First-principles data

At the BSE on r2SCAN level, stillwellite-type BGeO5Pr (P31, no. 144) shows a linear dichroism of the O K edge of 1.31 Mb and a depth of the O K edge's first peak under the conduction band by the Bethe-Salpeter equation of -0.2 eV.